At the PBEsol level, the band of the O-C stretch of CH3 bonded to O (mixed with the Hf-O stretch of O bonded to C and Hf; the highest in wavenumber of 3 such; one mode per cell) at the reacting site before the step O-Hf(OMe)3* → O-HfH(OMe)2* + H2C=O (earlier: Hf(OMe)4 monomer binds at O-H and loses OMe as MeOH) on hydroxylated α-cristobalite SiO₂(101) (single silanols, 4.9 OH/nm²) (cell covering 1.6 square nanometres) (remark: not checked against measurements; rough, from few k-points) shows an in-plane IR intensity per cell (x + y) of 160 km/mol.